{"formula": "α-cristobalite SiO₂ (101) with silanol number αOH = 4.9 nm⁻² (single silanols)", "case": "C atom (in C10H10LaO3; bonded to H and 2 C; C-C 1.38 to 1.49 Å) of the adsorbed product of the step O-La(C5H5)2* + O3 → O-La(C5H5)(C5H5O3)* (earlier: LaCp3 binds at O-H and loses Cp as CpH), coverage 0.61 per nm²", "xc": "r2SCAN ΔSCF on r2SCAN+rVV10 geometries", "remark": "its lab check passed, but had no case like this; the product may have lower forms; less sure, as electrons probably drifted into a level that the hole pulls down", "EB(C 1s) (adsorbate-free surface E_vac = 0, calibrated to one experimental line) [eV]": 288.62}